Computed values

compound & system & method & remark & result \\
\hline
gaseous BMe2(NEt2) & name: (diethylamino)dimethylborane & ωB97M-V//ωB97X-D3(BJ) & - & N 2p contribution to the hole orbital after ionisation without geometry relaxation 62 %; C 2p contribution to the hole orbital after ionisation without geometry relaxation 15 %; B 2p contribution to the hole orbital after ionisation without geometry relaxation 10 %; H 1s contribution to the hole orbital after ionisation without geometry relaxation 10 %; √⟨r²⟩ of the orbital emptied upon vertical ionization 1.6 Å \\
one W atom on free-standing monolayer 1H-WS2 with one W vacancy & where it lands, in a periodic sheet of 80 atoms & r2SCAN+rVV10 & - & top filled electronic level, measured from the vacuum level on the side where the atom sits -5.95 eV; E$_{LUMO}$ − E$_{vac}$ (atom side) -3.98 eV \\
SiHCl$_{3}$ adsorbed on Ni-terminated δ-Ni$_{2}$Si(100) (axes b < a < c) & - & optB88-vdW//rev-vdW-DF2 & the same calculation in rev-vdW-DF2 missed its lab check; some starts fell apart, so it may be short-lived & adsorption energy ΔE$_{ads}$ (exothermic negative) -1.52 eV; formation energy relative to HCl(g), SiH$_{4}$(g) and H$_{2}$(g) -4.01 eV \\
a-SiO$_{2}$ slab with 4.1 surface OH per nm² & reaction O-[C4H12NSi]* + Ru(EtCp)(dmpd) → O-Ru(EtCp)* + [C4H12NSi]dmpd (Ru(EtCp)(dmpd) = (2,4-dimethylpentadienyl)(ethylcyclopentadienyl)ruthenium) at a full inhibitor layer of bis(dimethylamino)dimethylsilane (bound by SiMe2(NMe2)2 + H* → SiC4H12N* + C2H7N; 2.1 per nm²), surface cell area 1.45 nm² & ωB97M-V//r2SCAN+rVV10 & not checked against measurements; from a constrained structure, not a true saddle; one patch of a glass that a learned potential made; the slab has a lower form & ΔE‡ relative to the separated reactants 2.97 eV; activation barrier from the adsorbed state 3.90 eV \\
bare Ru(0001) & reaction aniline → NHPh* + H* (dissociative adsorption), 1.01 nm² cell & RPBE//r2SCAN+rVV10 & not checked against measurements & E$_{ads}$ before reaction (negative = bound) -0.88 eV; product energy referenced to the separated reactants -0.58 eV; ΔE$_{rxn}$ from the separated reactants to the product, at the most favourable site found -0.89 eV \\
pristine (010) facet of Pnma NiSi (smallest lattice constant b) & F atom (bonded to Si of the surface) of reacted SiF2 (split into FSi (on Ni and Si) and F (on Si)), 0.89 nm⁻² coverage & PBEsol ΔSCF on r2SCAN+rVV10 geometries & not checked against measurements; the thin slab distorts; the surface is metastable, as it has a lower form; other products may be lower & chemical shift of the fluorine 1s binding energy relative to fluorine bonded to silicon in SiF$_{2}$ vapour, corrected by adding the work function of the adsorbate-free surface -3.41 eV \\
HfCl(OH)$_{3}$(g) dissociating to HfCl(OH)$_{2}$(g) and OH(g) & - & CCSD(T)//ωB97X-D3(BJ) & not checked against measurements & bond dissociation energy (BDE) at 0 K 5.71 eV \\
CH$_{3}$CH* fragmentation step giving CH$_{3}$* + CH* on an Mo(321) slab & - & r2SCAN+rVV10//rev-vdW-DF2 & the same calculation in rev-vdW-DF2 missed its lab check & forward activation barrier from the adsorbed reactant 0.82 eV \\
gaseous ZnClI & name: chloroiodozinc & binary-encounter-Bethe (BEB) theory on Hartree-Fock orbitals with an ωB97M-V threshold & not checked against measurements & maximum of the total ionization cross section σ$_{ion}$(E) for electron collisions 10.8 Å²; peak position of the electron-impact ionization cross section 63 eV \\
one N atom replacing one O atom in amorphous In-Zn oxide (In:Zn atomic ratio 1:3) & at the oxygen position bound to zinc at 1.98, 2.03 and 2.04 Å and to indium at 2.06 Å before defect formation & HISS & a learned potential made the glass; not checked against measurements, and a related check on crystals missed; a single hole may be bound too weakly; one site in one model & donor ionization energy (1+/0) 0.83 eV; E$_{c}$ − ε(0/1-) 0.96 eV; ε(1+/0) − E$_{v}$ 1.98 eV; acceptor ionization energy (0/1-) 1.85 eV \\
ZnO & $\mathrm{Vac_{O}}$, in the q = +2 charge state & r2SCAN meta-GGA & such values missed their lab check, which had only other elements & Zn 2p core-electron binding energy shift ΔCEBE referenced to defect-free bulk (initial-state model, mean of 3 atoms at a distance of 2.4 Å from the defect centre) 1.92 eV; Zn 2p initial-state CLS (binding-energy scale, perfect-crystal reference) of one atom at a distance of 2.5 Å from the defect centre 1.69 eV; Zn 2p initial-state CLS (binding-energy scale, perfect-crystal reference) of one atom at a distance of 3.2 Å from the defect centre 0.80 eV \\
aqueous-phase [CoF$_{2}$(H$_{2}$O)$_{4}$]+ & geometry: octahedral, multiplicity: 1 & B3LYP-D4/C-PCM with no outer waters & - & d(Co–F) 1.831 Å; minimum Co–O(H2O) bond distance 1.920 Å; Co–H2O bond length (max) 1.927 Å \\